LuAgS$_2$ in No. 62 by HSE06 hybrid DFT => computed E$_{gap}$ 3.03 eV
BaNbTcO$_7$ in No. 148 by r2SCAN meta-GGA => ΔE$_f$ -2.46 eV per atom
wolframite-type MgMoO$_4$ by r²SCAN+rVV10 => modulus of rigidity (G) 38 GPa, modulus of elasticity 104 GPa
Na$_7$Bi$_2$Nb$_5$O$_{21}$ (0001) in No. 148 by r2SCAN meta-GGA => VBM depth below vacuum 5.54 eV
Al7Sb3Te7 in R3, (11-20) surface by r²SCAN+rVV10 => γ$_{surf}$ 0.31 J/m²
LuNi$_3$Rh$_3$As$_4$ in No. 187 by r2SCAN meta-GGA => cell volume per atom 14.4 Å3/atom
La$_{12}$BiNb$_3$O$_{28}$ in No. 1 by HSE06 hybrid DFT => magnetization M 0.00 μ_B/atom
Dy3Al5O12 in Ia-3d by r2SCAN meta-GGA => optical dielectric constant calculated with r2SCAN 3.41